Computed values

Task: estimate the r²SCAN shifted to the HSE06 gap result for K₂VTe₃O₁₂ [R3̄m, No. 166].
Answer: theoretical onset energy in excess of the band gap E_g 0.10 eV, photon energy hν at the 10 per micron onset of direct absorption 3.44 eV, α_direct at λ = 589 nm 0.00 per μm and ideal solar cell efficiency for a 0.5 μm thick absorber with direct absorption only 6.8 %

Task: estimate the r²SCAN+U shifted to the HSE06 gap result for Mg₂Ta₂VO₈ [C2/c, No. 15].
Answer: theoretical onset energy in excess of the band gap E_g 0.10 eV, photon energy hν at the 10 per micron onset of direct absorption 2.96 eV, α_direct at λ = 589 nm 0.00 per μm and ideal solar cell efficiency for a 0.5 μm thick absorber with direct absorption only 9.5 %

Q: What does r²SCAN shifted to the HSE06 gap give for SmTbS₃ [Pnma, No. 62] (remark: 4f levels left out)?
A: The theoretical onset energy in excess of the band gap E_g is 0.54 eV, the photon energy hν at the 10 per micron onset of direct absorption is 3.01 eV, the α_direct at λ = 589 nm is 1.1 per μm and the ideal solar cell efficiency for a 0.5 μm thick absorber with direct absorption only is 13.1 %.

Task: estimate the r²SCAN+rVV10 shifted to the HSE06 gap result for Ag₂HgSiSe₃S [Cm, No. 8].
Answer: theoretical onset energy in excess of the band gap E_g 0.14 eV, photon energy hν at the 10 per micron onset of direct absorption 2.40 eV, α_direct at λ = 589 nm 6.9 per μm and ideal solar cell efficiency for a 0.5 μm thick absorber with direct absorption only 27.8 %

Q: What does r²SCAN shifted to the HSE06 gap give for Na₃AlF₇ [P1̄, No. 2]?
A: The theoretical onset energy in excess of the band gap E_g is 0.08 eV, the photon energy hν at the 10 per micron onset of direct absorption is 3.46 eV, the α_direct at λ = 589 nm is 0.00 per μm and the ideal solar cell efficiency for a 0.5 μm thick absorber with direct absorption only is 1.4 %.

Task: estimate the r²SCAN+rVV10 shifted to the HSE06 gap result for NdSmBr₅ [P2₁/m, No. 11] (remark: 4f levels left out).
Answer: theoretical onset energy in excess of the band gap E_g 0.17 eV, photon energy hν at the 10 per micron onset of direct absorption 1.83 eV, α_direct at λ = 589 nm 12 per μm and ideal solar cell efficiency for a 0.5 μm thick absorber with direct absorption only 23.5 %

Q: What does r²SCAN+U shifted to the HSE06 gap give for BiMg2MnO6 [R3]?
A: The theoretical onset energy in excess of the band gap E_g is 1.62 eV, the photon energy hν at the 10 per micron onset of direct absorption is 2.49 eV, the α_direct at λ = 589 nm is 0.00 per μm and the ideal solar cell efficiency for a 0.5 μm thick absorber with direct absorption only is 3.0 %.

Task: estimate the r²SCAN shifted to the HSE06 gap + spin-orbit coupling result for CsPbAs [R3m, No. 160].
Answer: theoretical onset energy in excess of the band gap E_g 0.07 eV, photon energy hν at the 10 per micron onset of direct absorption 1.48 eV, α_direct at λ = 589 nm 19 per μm and ideal solar cell efficiency for a 0.5 μm thick absorber with direct absorption only 13.7 %

Task: estimate the r²SCAN+U shifted to the HSE06 gap result for Pb2MnV2O8(OH) [P21/m].
Answer: theoretical onset energy in excess of the band gap E_g 0.73 eV, photon energy hν at the 10 per micron onset of direct absorption 4.57 eV, α_direct at λ = 589 nm 0.00 per μm and ideal solar cell efficiency for a 0.5 μm thick absorber with direct absorption only 2.5 %

Task: estimate the r²SCAN shifted to the HSE06 gap result for Hg₂F₅ [P1̄, No. 2].
Answer: theoretical onset energy in excess of the band gap E_g 0.03 eV, photon energy hν at the 10 per micron onset of direct absorption 1.79 eV, α_direct at λ = 589 nm 2.9 per μm and ideal solar cell efficiency for a 0.5 μm thick absorber with direct absorption only 28.8 %

Q: What does r²SCAN shifted to the HSE06 gap give for Na3PtPu3S8 [R-3m]?
A: The theoretical onset energy in excess of the band gap E_g is 0.21 eV, the photon energy hν at the 10 per micron onset of direct absorption is 1.99 eV, the α_direct at λ = 589 nm is 15 per μm and the ideal solar cell efficiency for a 0.5 μm thick absorber with direct absorption only is 24.4 %.

Task: estimate the r²SCAN+U shifted to the HSE06 gap result for Ba₃U₄O₁₂ [C2/m, No. 12].
Answer: theoretical onset energy in excess of the band gap E_g 0.02 eV, photon energy hν at the 10 per micron onset of direct absorption 2.50 eV, α_direct at λ = 589 nm 0.00 per μm and ideal solar cell efficiency for a 0.5 μm thick absorber with direct absorption only 15.1 %

Task: estimate the r²SCAN+rVV10 shifted to the HSE06 gap result for Ba₆N₃I₂Cl [P3̄m1, No. 164].
Answer: theoretical onset energy in excess of the band gap E_g 0.51 eV, photon energy hν at the 10 per micron onset of direct absorption 2.96 eV, α_direct at λ = 589 nm 0.21 per μm and ideal solar cell efficiency for a 0.5 μm thick absorber with direct absorption only 13.2 %

Task: estimate the r²SCAN+rVV10 shifted to the HSE06 gap result for CuC₅NH₃I₄ [P1̄, No. 2].
Answer: theoretical onset energy in excess of the band gap E_g 0.07 eV, photon energy hν at the 10 per micron onset of direct absorption 2.41 eV, α_direct at λ = 589 nm 2.1 per μm and ideal solar cell efficiency for a 0.5 μm thick absorber with direct absorption only 19.6 %

Task: estimate the r²SCAN shifted to the HSE06 gap result for K3InPu2O9 [P-3m1].
Answer: theoretical onset energy in excess of the band gap E_g 0.33 eV, photon energy hν at the 10 per micron onset of direct absorption 2.77 eV, α_direct at λ = 589 nm 0.00 per μm and ideal solar cell efficiency for a 0.5 μm thick absorber with direct absorption only 7.6 %

Task: estimate the r²SCAN+rVV10 shifted to the HSE06 gap result for KAuPSeS2 [C2/m].
Answer: theoretical onset energy in excess of the band gap E_g 0.13 eV, photon energy hν at the 10 per micron onset of direct absorption 3.26 eV, α_direct at λ = 589 nm 0.00 per μm and ideal solar cell efficiency for a 0.5 μm thick absorber with direct absorption only 14.2 %

Task: estimate the r²SCAN+U shifted to the HSE06 gap result for Cs₄U₃Si₄O₁₇ [Cm, No. 8].
Answer: theoretical onset energy in excess of the band gap E_g 0.26 eV, photon energy hν at the 10 per micron onset of direct absorption 5.44 eV, α_direct at λ = 589 nm 0.00 per μm and ideal solar cell efficiency for a 0.5 μm thick absorber with direct absorption only 9.5 %

Task: estimate the r²SCAN+rVV10 shifted to the HSE06 gap result for TlAgTe [Pnma].
Answer: theoretical onset energy in excess of the band gap E_g 0.23 eV, photon energy hν at the 10 per micron onset of direct absorption 1.71 eV, α_direct at λ = 589 nm 34 per μm and ideal solar cell efficiency for a 0.5 μm thick absorber with direct absorption only 26.4 %

Task: estimate the r²SCAN+rVV10 shifted to the HSE06 gap result for Sr₃AsP [C2/c, No. 15].
Answer: theoretical onset energy in excess of the band gap E_g 0.26 eV, photon energy hν at the 10 per micron onset of direct absorption 2.35 eV, α_direct at λ = 589 nm 3.5 per μm and ideal solar cell efficiency for a 0.5 μm thick absorber with direct absorption only 24.8 %

Task: estimate the r²SCAN+rVV10 shifted to the HSE06 gap result for Cs₂USe₃ [Cmcm, No. 63].
Answer: theoretical onset energy in excess of the band gap E_g 0.33 eV, photon energy hν at the 10 per micron onset of direct absorption 3.72 eV, α_direct at λ = 589 nm 0.00 per μm and ideal solar cell efficiency for a 0.5 μm thick absorber with direct absorption only 2.8 %

Q: What does r²SCAN+U shifted to the HSE06 gap give for ZnNi2AsO6 [P1]?
A: The theoretical onset energy in excess of the band gap E_g is 0.04 eV, the photon energy hν at the 10 per micron onset of direct absorption is 2.23 eV, the α_direct at λ = 589 nm is 0.00 per μm and the ideal solar cell efficiency for a 0.5 μm thick absorber with direct absorption only is 18.4 %.

Q: What does r²SCAN+rVV10 shifted to the HSE06 gap give for PrYCl₃ [C2/m, No. 12] (remark: 4f levels left out)?
A: The theoretical onset energy in excess of the band gap E_g is 0.13 eV, the photon energy hν at the 10 per micron onset of direct absorption is 1.37 eV, the α_direct at λ = 589 nm is 30 per μm and the ideal solar cell efficiency for a 0.5 μm thick absorber with direct absorption only is 28.6 %.

Task: estimate the r²SCAN shifted to the HSE06 gap result for CaGa2As2 [P63/mmc].
Answer: theoretical onset energy in excess of the band gap E_g 0.61 eV, photon energy hν at the 10 per micron onset of direct absorption 2.42 eV, α_direct at λ = 589 nm 5.2 per μm and ideal solar cell efficiency for a 0.5 μm thick absorber with direct absorption only 9.4 %

Task: estimate the r²SCAN shifted to the HSE06 gap result for Ag₃SF [R3, No. 146].
Answer: theoretical onset energy in excess of the band gap E_g 0.19 eV, photon energy hν at the 10 per micron onset of direct absorption 2.71 eV, α_direct at λ = 589 nm 5.3 per μm and ideal solar cell efficiency for a 0.5 μm thick absorber with direct absorption only 24.9 %

Task: estimate the r²SCAN+rVV10 shifted to the HSE06 gap result for InSnS2 [P-1].
Answer: theoretical onset energy in excess of the band gap E_g 0.23 eV, photon energy hν at the 10 per micron onset of direct absorption 1.21 eV, α_direct at λ = 589 nm 17 per μm and ideal solar cell efficiency for a 0.5 μm thick absorber with direct absorption only 23.2 %

Q: What does r²SCAN+rVV10 shifted to the HSE06 gap give for C20H16N6O8S2 [P-1]?
A: The theoretical onset energy in excess of the band gap E_g is 0.01 eV, the photon energy hν at the 10 per micron onset of direct absorption is 3.84 eV, the α_direct at λ = 589 nm is 0.00 per μm and the ideal solar cell efficiency for a 0.5 μm thick absorber with direct absorption only is 12.4 %.

Task: estimate the r²SCAN shifted to the HSE06 gap result for MgCuH₃ [Ama2, No. 40].
Answer: theoretical onset energy in excess of the band gap E_g 1.42 eV, photon energy hν at the 10 per micron onset of direct absorption 4.01 eV, α_direct at λ = 589 nm 0.00 per μm and ideal solar cell efficiency for a 0.5 μm thick absorber with direct absorption only 1.0 %

Q: What does r²SCAN shifted to the HSE06 gap give for Tl2Ag2PdO6 [C2/m]?
A: The theoretical onset energy in excess of the band gap E_g is 0.97 eV, the photon energy hν at the 10 per micron onset of direct absorption is 2.83 eV, the α_direct at λ = 589 nm is 0.22 per μm and the ideal solar cell efficiency for a 0.5 μm thick absorber with direct absorption only is 11.7 %.

Task: estimate the r²SCAN+U shifted to the HSE06 gap result for PbFePuO₅ [C2/c, No. 15].
Answer: theoretical onset energy in excess of the band gap E_g 0.11 eV, photon energy hν at the 10 per micron onset of direct absorption 3.43 eV, α_direct at λ = 589 nm 0.00 per μm and ideal solar cell efficiency for a 0.5 μm thick absorber with direct absorption only 6.6 %

Q: What does r²SCAN shifted to the HSE06 gap + spin-orbit coupling give for LiLaSbH [P4/nmm, No. 129]?
A: The theoretical onset energy in excess of the band gap E_g is 0.68 eV, the photon energy hν at the 10 per micron onset of direct absorption is 1.39 eV, the α_direct at λ = 589 nm is 37 per μm and the ideal solar cell efficiency for a 0.5 μm thick absorber with direct absorption only is 4.3 %.

Q: What does r²SCAN shifted to the HSE06 gap + spin-orbit coupling give for BiSF [P6₃mc, No. 186]?
A: The theoretical onset energy in excess of the band gap E_g is 0.27 eV, the photon energy hν at the 10 per micron onset of direct absorption is 2.55 eV, the α_direct at λ = 589 nm is 1.9 per μm and the ideal solar cell efficiency for a 0.5 μm thick absorber with direct absorption only is 18.9 %.

Q: What does r²SCAN+rVV10 shifted to the HSE06 gap give for ZrRuI₆ [P31m, No. 157]?
A: The theoretical onset energy in excess of the band gap E_g is 0.30 eV, the photon energy hν at the 10 per micron onset of direct absorption is 2.70 eV, the α_direct at λ = 589 nm is 0.00 per μm and the ideal solar cell efficiency for a 0.5 μm thick absorber with direct absorption only is 9.5 %.